Computed values

With DFT (PBEsol), we obtain for CsLiHgF6 (P312) (remark: without LO-TO splitting) a highest zone-center phonon of 450 cm⁻¹.